With r2SCAN meta-GGA, we obtain for Sc2VCo3 in R-3m an unscreened Drude plasma energy of 4.29 eV, a minimum unscreened plasma energy over polarizations of 4.01 eV, a lowest plasmon excitation energy of 11.59 eV, a solar-weighted absorptance of an optically thick sample of 40 %, a visible transmittance T_vis at a film thickness of 10 nm of 15 % and a spectral width of the hyperbolic regime of 0.00 eV.